According to DFT-LDA, ZrO2 in the antipolar Pbca structure, dual-substituted on the cation sublattice with 6.25% Ga and 6.25% Ta (cell and ions relaxed to zero stress, single Zr28Ga2Ta2O64 SQS cell) (remark: not checked against measurements) has a calculated band gap (counting any defect levels) of 3.55 eV.
According to HSE06 on r2SCAN+rVV10 geometries, orthorhombic antipolar HfO2 (space group No. 61, Pbca) containing cobalt on 9.38% of its cation sites and charge-balancing oxygen vacancies on 4.69% of its O sites (cell and ions relaxed to zero stress, single Hf29Co3O61 SQS cell) (remark: not checked against measurements) has a calculated band gap (counting any defect levels) of 4.08 eV.
At the HSE06 on r2SCAN+rVV10 geometries level, Er-doped tetragonal (P42/nmc) HfO2 with Er on 6.25% of cation sites and compensating vacancies on 1.56% of O sites (epitaxial constraint: polar phase (111), biaxial strain 0%, orientation of lowest energy for this phase, 1 SQS, Hf30Er2O63) (remark: not checked against measurements; the tetragonal cell is distorted, and is tetragonal only on average; 4f levels left out) shows a calculated band gap (counting any defect levels) of 6.15 eV.
According to r2SCAN+rVV10, In-doped rutile TiO2 with 4 In replacing Ti and 2 O vacancies per 8 formula units (lowest arrangement found, stress-free, space group Imma) (remark: not checked against measurements; the rutile cell is probably only metastable) has a calculated band gap of 3.17 eV.
At the HSE06 hybrid DFT level, wurtzite-structure AlN containing 4.17 at.% zinc and 4.17 at.% hafnium relative to total cations (cell and ions relaxed to zero stress, single Al44Zn2Hf2N48 SQS cell) (remark: this method missed its lab check) shows a calculated band gap (counting any defect levels) of 5.00 eV.
According to HSE06 on r2SCAN+rVV10 geometries, wurtzite ZnO ((0001) film at 0% biaxial strain, lowest unconstrained path found for polarization reversal in 48 formula units) has a calculated band gap (at the transition state) of 2.58 eV.
According to r2SCAN meta-GGA, monoclinic (P21/c) ZrO2 with Si on 6.25% of the cation sites (clamped to the polar phase's (111) plane at +2% biaxial strain, in its own lowest orientation, one quasi-random Zr30Si2O64 cell) (remark: not checked against measurements) has a calculated band gap (counting any defect levels) of 4.16 eV.
At the HSE06 on r2SCAN+rVV10 geometries level, a (111)-oriented SrTiO3/LaScO3 perovskite superlattice (layers alternately 1 and 1 cation planes thick, stress-free, Pc space group) (remark: not checked against measurements) shows a calculated band gap of 4.63 eV.
According to HSE06 on r2SCAN+rVV10 geometries, monoclinic HfO2 of space group P21/c doped with La (12.5% of cation sites) and Ce (6.25% of cation sites), compensated by vacancies on 3.12% of O sites (cell and ions relaxed to zero stress, single Hf26La4Ce2O62 SQS cell) (remark: not checked against measurements) has a calculated band gap (counting any defect levels) of 3.58 eV.
At the HSE06 on r2SCAN+rVV10 geometries level, wurtzite-type AlN with lanthanum substituted on 33.3% of the cation sites ((0001) film, biaxial strain ε = +3%, one quasi-random cation arrangement in an Al32La16N48 cell) (remark: this method missed its lab check) shows a calculated band gap (counting any defect levels) of 2.83 eV.
According to HSE06 on r2SCAN+rVV10 geometries, tetragonal (P42/nmc) Hf0.5Zr0.5O2 with Ge on 6.25% of the cation sites (clamped to the polar phase's (111) plane at -2% biaxial strain, in its own lowest orientation, one quasi-random Hf15Zr15Ge2O64 cell) (remark: not checked against measurements; the tetragonal cell is distorted, and is tetragonal only on average) has a calculated band gap (counting any defect levels) of 5.77 eV.
According to HSE06 on r2SCAN+rVV10 geometries, BaTiO3 perovskite ((001) film at +3% biaxial strain, space group Amm2) (remark: not checked against measurements) has a calculated band gap of 3.97 eV.